Calculated properties

Crystal  Space group  Case  Functional  Result
Mn5Si3-type Zr5Si3  #193  -  r²SCAN  line resistivity at 8 nm linewidth and 300 K (square cross-section, r2SCAN with any spin-orbit coupling correction) 34.0 μΩ cm; electron mean free time in the Drude model at room temperature 16.2 fs; phonon-limited resistivity at 77 K from the Ziman formula (r2SCAN, including any spin-orbit correction) 5.12 μΩ cm; ħω_p (r²SCAN) 2.80 eV; (1/ρ)(dρ/dT) of the phonon-limited resistivity at room temperature in r2SCAN with any SOC correction 0.374 % per K; ratio of worst-direction to best-direction resistivity in r2SCAN, after any SOC correction 2.03
Nb4CoSi  #124  -  r²SCAN  line resistivity at 8 nm linewidth and 300 K (square cross-section, r2SCAN with any spin-orbit coupling correction) 91.5 μΩ cm; electron mean free time in the Drude model at room temperature 6.29 fs; phonon-limited resistivity at 77 K from the Ziman formula (r2SCAN, including any spin-orbit correction) 14.37 μΩ cm; ħω_p (r²SCAN) 2.74 eV; (1/ρ)(dρ/dT) of the phonon-limited resistivity at room temperature in r2SCAN with any SOC correction 0.370 % per K; ratio of worst-direction to best-direction resistivity in r2SCAN, after any SOC correction 1.51
ZrTiN2  P4/mmm  -  r²SCAN  line resistivity at 8 nm linewidth and 300 K (square cross-section, r2SCAN with any spin-orbit coupling correction) 26.9 μΩ cm; τ_Drude (300 K, r2SCAN, SOC-corrected where applicable) 3.2 fs; phonon-limited resistivity at 77 K from the Ziman formula (r2SCAN, including any spin-orbit correction) 3.18 μΩ cm; plasma frequency ωp (r²SCAN, with any spin-orbit correction) 7.74 eV; (1/ρ)(dρ/dT) of the phonon-limited resistivity at room temperature in r2SCAN with any SOC correction 0.394 % per K; maximum-to-minimum directional resistivity ratio 1.22
Nb4NiGe  #97  spin-orbit: if heavy  r²SCAN  line resistivity at 8 nm linewidth and 300 K (square cross-section, r2SCAN with any spin-orbit coupling correction) 89.9 μΩ cm
Y2Ag3  I4/mmm  -  r²SCAN  line resistivity at 8 nm linewidth and 300 K (square cross-section, r2SCAN with any spin-orbit coupling correction) 36.1 μΩ cm; τ_Drude (300 K, r2SCAN, SOC-corrected where applicable) 10.5 fs; phonon-limited resistivity at 77 K from the Ziman formula (r2SCAN, including any spin-orbit correction) 5.17 μΩ cm; plasma frequency ωp (r²SCAN, with any spin-orbit correction) 4.31 eV; (1/ρ)(dρ/dT) of the phonon-limited resistivity at room temperature in r2SCAN with any SOC correction 0.345 % per K; ratio of worst-direction to best-direction resistivity in r2SCAN, after any SOC correction 1.07
NbMo7  #123  -  r²SCAN  line resistivity at 8 nm linewidth and 300 K (square cross-section, r2SCAN with any spin-orbit coupling correction) 18.4 μΩ cm; electron mean free time in the Drude model at room temperature 15.9 fs; phonon-limited resistivity at 77 K from the Ziman formula (r2SCAN, including any spin-orbit correction) 0.68 μΩ cm; ħω_p (r²SCAN) 6.74 eV; (1/ρ)(dρ/dT) of the phonon-limited resistivity at room temperature in r2SCAN with any SOC correction 0.385 % per K; ratio of worst-direction to best-direction resistivity in r2SCAN, after any SOC correction 1.01
Ca2RuGe2  C2/m  -  r²SCAN  line resistivity at 8 nm linewidth and 300 K (square cross-section, r2SCAN with any spin-orbit coupling correction) 54.7 μΩ cm; τ_Drude (300 K, r2SCAN, SOC-corrected where applicable) 11.4 fs; phonon-limited resistivity at 77 K from the Ziman formula (r2SCAN, including any spin-orbit correction) 10.47 μΩ cm; plasma frequency ωp (r²SCAN, with any spin-orbit correction) 2.63 eV; (1/ρ)(dρ/dT) of the phonon-limited resistivity at room temperature in r2SCAN with any SOC correction 0.358 % per K; ratio of worst-direction to best-direction resistivity in r2SCAN, after any SOC correction 2.73
Ti3ZnO  #63  -  r²SCAN  line resistivity at 8 nm linewidth and 300 K (square cross-section, r2SCAN with any spin-orbit coupling correction) 27.4 μΩ cm; τ_Drude (300 K, r2SCAN, SOC-corrected where applicable) 9.6 fs; ρph(77 K) from Ziman's resistivity formula 4.87 μΩ cm; plasma frequency ωp (r²SCAN, with any spin-orbit correction) 3.37 eV; (1/ρ)(dρ/dT) of the phonon-limited resistivity at room temperature in r2SCAN with any SOC correction 0.395 % per K; ratio of worst-direction to best-direction resistivity in r2SCAN, after any SOC correction 4.82
Sr3Ga4Ge4  #12  -  r²SCAN  line resistivity at 8 nm linewidth and 300 K (square cross-section, r2SCAN with any spin-orbit coupling correction) 64.0 μΩ cm; τ_Drude (300 K, r2SCAN, SOC-corrected where applicable) 8.9 fs; phonon-limited resistivity at 77 K from the Ziman formula (r2SCAN, including any spin-orbit correction) 10.90 μΩ cm; plasma frequency ωp (r²SCAN, with any spin-orbit correction) 3.16 eV; (1/ρ)(dρ/dT) of the phonon-limited resistivity at room temperature in r2SCAN with any SOC correction 0.348 % per K; ratio of worst-direction to best-direction resistivity in r2SCAN, after any SOC correction 3.30
CaCuIn5  #123  -  r²SCAN  line resistivity at 8 nm linewidth and 300 K (square cross-section, r2SCAN with any spin-orbit coupling correction) 30.2 μΩ cm; τ_Drude (300 K, r2SCAN, SOC-corrected where applicable) 7.1 fs; phonon-limited resistivity at 77 K from the Ziman formula (r2SCAN, including any spin-orbit correction) 3.41 μΩ cm; plasma frequency ωp (r²SCAN, with any spin-orbit correction) 6.62 eV; (1/ρ)(dρ/dT) of the phonon-limited resistivity at room temperature in r2SCAN with any SOC correction 0.343 % per K; ratio of worst-direction to best-direction resistivity in r2SCAN, after any SOC correction 1.26
Ti2ZnN  #63  -  r²SCAN  line resistivity at 8 nm linewidth and 300 K (square cross-section, r2SCAN with any spin-orbit coupling correction) 47.7 μΩ cm; electron mean free time in the Drude model at room temperature 9.4 fs; phonon-limited resistivity at 77 K from the Ziman formula (r2SCAN, including any spin-orbit correction) 5.86 μΩ cm; ħω_p (r²SCAN) 3.09 eV; (1/ρ)(dρ/dT) of the phonon-limited resistivity at room temperature in r2SCAN with any SOC correction 0.415 % per K; ratio of worst-direction to best-direction resistivity in r2SCAN, after any SOC correction 2.16
Ba3Ga2Al3  #194  -  r²SCAN  line resistivity at 8 nm linewidth and 300 K (square cross-section, r2SCAN with any spin-orbit coupling correction) 111.0 μΩ cm; τ_Drude (300 K, r2SCAN, SOC-corrected where applicable) 7.1 fs; ρph(77 K) from Ziman's resistivity formula 17.50 μΩ cm; plasma frequency ωp (r²SCAN, with any spin-orbit correction) 2.68 eV; (1/ρ)(dρ/dT) of the phonon-limited resistivity at room temperature in r2SCAN with any SOC correction 0.354 % per K; ratio of worst-direction to best-direction resistivity in r2SCAN, after any SOC correction 1.56
α-zirconium  -  spin-orbit: if heavy  r²SCAN  line resistivity at 8 nm linewidth and 300 K (square cross-section, r2SCAN with any spin-orbit coupling correction) 53.7 μΩ cm
Cs2Ag3In  #51  -  r²SCAN  line resistivity at 8 nm linewidth and 300 K (square cross-section, r2SCAN with any spin-orbit coupling correction) 128.7 μΩ cm; τ_Drude (300 K, r2SCAN, SOC-corrected where applicable) 34.3 fs; phonon-limited resistivity at 77 K from the Ziman formula (r2SCAN, including any spin-orbit correction) 12.64 μΩ cm; plasma frequency ωp (r²SCAN, with any spin-orbit correction) 1.60 eV; (1/ρ)(dρ/dT) of the phonon-limited resistivity at room temperature in r2SCAN with any SOC correction 0.339 % per K; maximum-to-minimum directional resistivity ratio 1.10
FeB-type zirconium monogermanide  -  -  r²SCAN  line resistivity at 8 nm linewidth and 300 K (square cross-section, r2SCAN with any spin-orbit coupling correction) 71.5 μΩ cm; τ_Drude (300 K, r2SCAN, SOC-corrected where applicable) 32.4 fs; phonon-limited resistivity at 77 K from the Ziman formula (r2SCAN, including any spin-orbit correction) 3.65 μΩ cm; plasma frequency ωp (r²SCAN, with any spin-orbit correction) 2.37 eV; temperature coefficient of the phonon-limited resistivity at room temperature 0.370 % per K; ratio of worst-direction to best-direction resistivity in r2SCAN, after any SOC correction 1.14